| Compound | Space group | Case | Theory | Result | experimental value |
|---|---|---|---|---|---|
| In2SbSe | P4/mmm | - | r2SCAN | lattice constant a 4.241 Å; lattice constant c 5.892 Å; density 6.742 g/cm³; mean distance to the nearest neighbour 2.946 Å; shortest distance between two atoms 2.946 Å | - |
| rutile-type silica(100) surface | - | 8.4 Å thick layer | HSE06@PBE | ionization energy 10.0 eV | SiO2 (amorphous): ionisation energy = 9.4 eV |
| rocksalt strontium oxide | Fm-3m | W_Sr, on 1 of 16 sublattice sites | SOGGA11 | substitution energy 6.6 eV | - |
| Sn5TeSe5 | P-1 | - | LDA | density of states within about 0.4 eV of the Fermi level 0.421 states/eV per atom | - |
| Cs2PbCl2Br2 | I4/mmm | (100) surface, 5.6 Å film | LDA | calculated band gap 3.3 eV | - |
| CaPd2GeSi | I4mm | Ga_Si, on 1 of 5 sublattice sites | r2SCAN | lattice constant a 4.244 Å; lattice constant c 10.09 Å; mean distance from the doped site to its 5 nearest neighbours 2.519 Å; change in volume per atom 0.887 % | - |
| Rh5Al(110) surface | P4/mmm | 7.7 Å thick layer | r2SCAN+SOC | calculated band gap 0.0 eV | - |
| LaCuCoP2(100) surface | I-4m2 | 5.9 Å thick layer | BLYP | magnetic moment 0.1 μB per atom | - |